Task: estimate the DFT-LDA result for SnCdO$_2$ in P4mm.
Answer: heat of formation -1.06 eV/atom

Task: estimate the GGA-PBE result for GeSi$_2$N$_4$ in Pm (remark: doubtful: it includes the strain energy of another functional's geometry).
Answer: heat of formation -0.76 eV/atom

Task: estimate the PBE+D3(BJ) result for InB$_3$N$_3$P in P3m1.
Answer: heat of formation 0.47 eV/atom

Q: What does GGA-PBEsol give for WCrO6 in P4/nmm?
A: The heat of formation is -1.80 eV/atom.